Simulation summary

C$_{22}$H$_{24}$N$_4$O$_4$Zn [P$\bar{1}$, no. 2] was studied in r2SCAN+rVV10, where its computed E$_{gap}$ equals 1.9 eV.